First-principles data

Formula & Symmetry & Case & lab value & Method & Remark & Result \\
\hline
monoclinic La2GaN3 & C2/c, #15 & - & - & r2SCAN & - & lattice thermal conductivity in its best direction at 300 K by the Boltzmann equation in r2SCAN 2.81 W/(m K) \\
monoclinic Ag2MgGeS4 & Pc, #7 & temperature: 300 & - & r2SCAN & - & lattice thermal conductivity in its best direction at 300 K by the Boltzmann equation in r2SCAN 0.63 W/(m K); mean lattice thermal conductivity with one isotope of each element at 300 K by the Boltzmann equation in r2SCAN 0.60 W/(m K); share of the heat-carrying phonons' scattering that is by four-phonon collisions at 300 K by the Boltzmann equation in r2SCAN 24.0 %; free path beyond which half of the heat is carried at 300 K by the Boltzmann equation in r2SCAN 17.8 nm; lattice thermal conductivity along a at 300 K by the Boltzmann equation in r2SCAN 0.59 W/(m K); lattice thermal conductivity along b at 300 K by the Boltzmann equation in r2SCAN 0.57 W/(m K) \\
Cd4BeIn2Te8 & I-4m2 & temperature: 300 & - & r²SCAN+rVV10 & - & lattice thermal conductivity in its best direction at 300 K by the Boltzmann equation in r2SCAN 3.02 W/(m K); mean lattice thermal conductivity with one isotope of each element at 300 K by the Boltzmann equation in r2SCAN 2.81 W/(m K); share of the heat-carrying phonons' scattering that is by four-phonon collisions at 300 K by the Boltzmann equation in r2SCAN 14.9 %; free path beyond which half of the heat is carried at 300 K by the Boltzmann equation in r2SCAN 64.1 nm; lattice thermal conductivity along a at 300 K by the Boltzmann equation in r2SCAN 2.66 W/(m K); lattice thermal conductivity along b at 300 K by the Boltzmann equation in r2SCAN 2.66 W/(m K) \\
ZnSc2S4 & Fd-3m & - & - & r2SCAN & - & lattice thermal conductivity in its best direction at 300 K by the Boltzmann equation in r2SCAN 9.07 W/(m K); rise in the lattice thermal conductivity in r2SCAN at 300 K with one isotope of each element 0.79 % \\
hexagonal BaZnOTe & P63mc, #186 & - & - & r2SCAN & - & lattice thermal conductivity in its best direction at 300 K by the Boltzmann equation in r2SCAN 5.35 W/(m K); rise in the lattice thermal conductivity in r2SCAN at 300 K with one isotope of each element 1.3 % \\
orthorhombic Sr3Al2N4 & Pnna, #52 & - & - & r2SCAN & - & lattice thermal conductivity in its best direction at 300 K by the Boltzmann equation in r2SCAN 5.85 W/(m K) \\
monoclinic ordered BeGeAs0.5P1.5 & C2, #5 & - & - & r2SCAN & - & lattice thermal conductivity in its best direction at 300 K by the Boltzmann equation in r2SCAN 54.17 W/(m K) \\
tetragonal Cd4BeTe5 & I-4, #82 & - & - & r²SCAN+rVV10 & - & lattice thermal conductivity in its best direction at 300 K by the Boltzmann equation in r2SCAN 3.80 W/(m K) \\
half-Heusler TaRhSn & - & - & - & r2SCAN & - & lattice thermal conductivity in its best direction at 300 K by the Boltzmann equation in r2SCAN 19.14 W/(m K) \\
tetragonal ZnBe3O4 & I-42m, #121 & - & - & r2SCAN & - & lattice thermal conductivity in its best direction at 300 K by the Boltzmann equation in r2SCAN 41.07 W/(m K) \\
tetragonal CdAs2 & I4122, #98 & - & - & r²SCAN+rVV10 & - & lattice thermal conductivity in its best direction at 300 K by the Boltzmann equation in r2SCAN 5.51 W/(m K) \\
zinc-blende GeSi & F-43m & - & - & r²SCAN+rVV10 & - & lattice thermal conductivity in its best direction at 300 K by the Boltzmann equation in r2SCAN 135.95 W/(m K); rise in the lattice thermal conductivity in r2SCAN with dispersion forces at 300 K with one isotope of each element 49.2 % \\
Zn2ZrO4 & P4322 & - & - & r2SCAN & - & lattice thermal conductivity in its best direction at 300 K by the Boltzmann equation in r2SCAN 3.91 W/(m K) \\
orthorhombic Cd3BeS4 & Pmn21, #31 & temperature: 300 & - & r2SCAN & - & lattice thermal conductivity in its best direction at 300 K by the Boltzmann equation in r2SCAN 6.00 W/(m K); mean lattice thermal conductivity with one isotope of each element at 300 K by the Boltzmann equation in r2SCAN 5.71 W/(m K); share of the heat-carrying phonons' scattering that is by four-phonon collisions at 300 K by the Boltzmann equation in r2SCAN 12.7 %; free path beyond which half of the heat is carried at 300 K by the Boltzmann equation in r2SCAN 157.1 nm; lattice thermal conductivity along a at 300 K by the Boltzmann equation in r2SCAN 5.75 W/(m K); lattice thermal conductivity along b at 300 K by the Boltzmann equation in r2SCAN 4.92 W/(m K) \\
tetragonal ordered HgSn0.5Si0.5P2 & I-4, #82 & - & - & r2SCAN & - & lattice thermal conductivity in its best direction at 300 K by the Boltzmann equation in r2SCAN 2.12 W/(m K) \\
Mg6Al7 & R-3m & temperature: 300 & - & r2SCAN & without scattering by electrons; metallic, and in good metals electrons carry most of the heat; the lattice part leaves out scattering by electrons, so may be too high & lattice thermal conductivity in its best direction at 300 K by the Boltzmann equation in r2SCAN 2.77 W/(m K); mean lattice thermal conductivity with one isotope of each element at 300 K by the Boltzmann equation in r2SCAN 2.69 W/(m K); lattice thermal conductivity along a at 300 K by the Boltzmann equation in r2SCAN 2.77 W/(m K); lattice thermal conductivity along b at 300 K by the Boltzmann equation in r2SCAN 2.77 W/(m K); lattice thermal conductivity along c at 300 K by the Boltzmann equation in r2SCAN 2.44 W/(m K) \\
orthorhombic PdSeS & P212121, #19 & - & - & r²SCAN+rVV10 & - & lattice thermal conductivity in its best direction at 300 K by the Boltzmann equation in r2SCAN 19.90 W/(m K) \\
chalcopyrite MgSiAs2 & - & - & - & r²SCAN+rVV10 & - & lattice thermal conductivity in its best direction at 300 K by the Boltzmann equation in r2SCAN 19.88 W/(m K) \\
orthorhombic Hf2TiO6 & Pbcn, #60 & temperature: 300 & - & r2SCAN & - & lattice thermal conductivity in its best direction at 300 K by the Boltzmann equation in r2SCAN 4.46 W/(m K); mean lattice thermal conductivity with one isotope of each element at 300 K by the Boltzmann equation in r2SCAN 3.87 W/(m K); share of the heat-carrying phonons' scattering that is by four-phonon collisions at 300 K by the Boltzmann equation in r2SCAN 4.0 %; free path beyond which half of the heat is carried at 300 K by the Boltzmann equation in r2SCAN 21.4 nm; lattice thermal conductivity along a at 300 K by the Boltzmann equation in r2SCAN 4.40 W/(m K); lattice thermal conductivity along b at 300 K by the Boltzmann equation in r2SCAN 2.61 W/(m K) \\
ZrSiO4 & I41/amd & temperature: 300 & thermal conductivity 0.0401 W/(cm K), or 4.01 W/(m K) (zircon, single crystal, in the basal plane, 318.7 K, natural crystal with some impurity) & r2SCAN & - & lattice thermal conductivity in its best direction at 300 K by the Boltzmann equation in r2SCAN 24.16 W/(m K); mean lattice thermal conductivity with one isotope of each element at 300 K by the Boltzmann equation in r2SCAN 21.93 W/(m K); share of the heat-carrying phonons' scattering that is by four-phonon collisions at 300 K by the Boltzmann equation in r2SCAN 3.7 %; free path beyond which half of the heat is carried at 300 K by the Boltzmann equation in r2SCAN 54.3 nm; lattice thermal conductivity along a at 300 K by the Boltzmann equation in r2SCAN 20.19 W/(m K); lattice thermal conductivity along b at 300 K by the Boltzmann equation in r2SCAN 20.19 W/(m K) \\
monoclinic Mg2CdS3 & Cc, #9 & - & - & r²SCAN+rVV10 & - & lattice thermal conductivity in its best direction at 300 K by the Boltzmann equation in r2SCAN 8.28 W/(m K) \\
Zn2SiS4 & I-4 & temperature: 300 & - & r2SCAN & - & lattice thermal conductivity in its best direction at 300 K by the Boltzmann equation in r2SCAN 11.28 W/(m K); mean lattice thermal conductivity with one isotope of each element at 300 K by the Boltzmann equation in r2SCAN 11.33 W/(m K); share of the heat-carrying phonons' scattering that is by four-phonon collisions at 300 K by the Boltzmann equation in r2SCAN 6.4 %; free path beyond which half of the heat is carried at 300 K by the Boltzmann equation in r2SCAN 207.7 nm; lattice thermal conductivity along a at 300 K by the Boltzmann equation in r2SCAN 11.28 W/(m K); lattice thermal conductivity along b at 300 K by the Boltzmann equation in r2SCAN 11.28 W/(m K) \\
tetragonal BeHgSn2As4 & I-42m, #121 & - & - & r²SCAN+rVV10 & - & lattice thermal conductivity in its best direction at 300 K by the Boltzmann equation in r2SCAN 6.72 W/(m K) \\
monoclinic CuBeGaSe3 & Cm, #8 & - & - & r2SCAN & - & lattice thermal conductivity in its best direction at 300 K by the Boltzmann equation in r2SCAN 12.18 W/(m K) \\